Calculated properties

[harmonic transition-state theory on r2SCAN+rVV10//rev-vdW-DF2] elementary step SiI3OCH(CH2N(CH3)2)(CH3)* → I* + SiI2OCH(CH2N(CH3)2)(CH3)* on Ni/Si-terminated NiSi(010), axis setting b < a < c (remark: the same calculation in rev-vdW-DF2 missed its lab check on barriers; it probably has a faster way to split): log10 of the reactive sticking probability at 300 °C = 0.0